Simulation summary

We ran PBEsol on zinc replacing aluminum in Y-Ag-Al compound YAg8Al4 (space group C2/m) (1 of 8 replaced) and found that its density of states N(E) averaged over approximately E_F ± 0.4 eV is 0.354 states/eV per atom.

We ran r2SCAN+rVV10+SOC on ordered Hf0.5Zr0.5S1.25Te0.75 (space group P1) and found that its density of states N(E) averaged over approximately E_F ± 0.4 eV is 0.171 states/eV per atom.

We ran HISS on BaIrS2 (space group Cmcm) and found that its density of states N(E) averaged over approximately E_F ± 0.4 eV is 0.326 states/eV per atom.

When a neutral missing oxygen atom (next to 2 Bi) in barium scandium bismuth oxide (Ba4ScBi3O12) (space group Im-3m) (40 atoms per supercell) is calculated with HSE06, the density of states N(E) averaged over approximately E_F ± 0.4 eV is 0.048 states/eV per atom.

We ran r2SCAN+rVV10 on carbon replacing nitrogen (next to 3 Ta and 3 W) in tantalum tungsten nitride (TaW3N4) (space group P-6m2) (1 of 16 replaced) and found that its density of states N(E) averaged over approximately E_F ± 0.4 eV is 0.410 states/eV per atom.

We ran r2SCAN on nickel replacing platinum (site 2 of 4) in Sc-Nb-Pt compound Sc2NbPt9 (space group P4/mmm) (1 of 18 replaced) and found that its density of states N(E) averaged over approximately E_F ± 0.4 eV is 0.410 states/eV per atom.

We ran WC on tantalum replacing molybdenum (8-fold site) in Nb-Mo-Ru compound Nb4Mo3Ru7 (space group P2/m) (1 of 6 replaced) and found that its density of states N(E) averaged over approximately E_F ± 0.4 eV is 0.696 states/eV per atom.

When strontium niobium oxide (Sr6NbO8) (space group I4/mmm) is calculated with r2SCAN+D3(BJ), the density of states N(E) averaged over approximately E_F ± 0.4 eV is 0.429 states/eV per atom.